{"compound": "Cl substituting for Ru at the coincidence interface of RuAl(110) with O-terminated α-quartz SiO2(0001)", "system": "substituting on the most open Ru site, one solute atom per 1.26 nm², matched at 10:6 surface cells, rotated by 0°, SiO2 strained by 1.1% and -1%", "method": "DFT-r2SCAN", "remark": "not checked against measurements; an idealized interface, with no sites tried inside the SiO2; the partner has distorted; the host has moments that may be an artifact; the interface was relaxed in a higher electronic state; the solute relaxes over 1 Å off that site", "segregation energy from a substitutional site in bulk RuAl (negative if bound) [eV]": -4.62}
{"compound": "bare (111)-oriented nickel surface", "system": "ordered monolayer of the thiol C12H23F3S (R-SH → RS* + ½ H2, R = 12,12,12-trifluorododecyl), 1-molecule cell, 3.85 molecules/nm²", "method": "rev-vdW-DF2", "number of gauche bonds in the tails [per cell]": 0, "mean number of bonds to the surface [per molecule]": 2, "mean bond length from the molecule's S to the surface's Ni [Å]": 2.17}
{"compound": "second transition state in the aqueous oxidation of the Ge-Si bond of GeH(SiH3)(OH)-SiH3 (a cluster model of SiGe) by H2O2 with HF", "system": "3 further explicit waters, etchant at 1 mol/L, its parts already together, multistep oxidation; at this point: Ge-O forms, Si-O forms, Ge-Si breaks, O-O breaks and 2 H transfers", "method": "ωB97M-V/SMD//B3LYP-D4", "Ge-Si Wiberg bond order (bond to the leaving group)": 0.20, "intrinsic atomic orbital charge on the central Ge [e]": 0.14, "intrinsic atomic orbital charge on the leaving Si [e]": 1.02, "Ge-O Wiberg bond order (forming bond)": 0.24}
{"compound": "α-Al2O3", "space_group": "R-3c", "system": "Cl on O's site next to N on O's site, charge +1, spin 1/2, about C1 symmetry, nucleus: O with 4 Al at 1.86 to 1.98 Å, 2.71 Å from the atom with the most spin", "method": "PBEsol on HSE06 geometries", "isotropic ¹⁷O hyperfine coupling a [MHz]": -2.20, "axial ¹⁷O hyperfine coupling b (A∥ = a + 2b) [MHz]": -3.85, "quadrupole coupling eQVzz/h of ¹⁷O [MHz]": 2.10, "net spin on the atom (in its Voronoi cell) [electrons]": 0.022}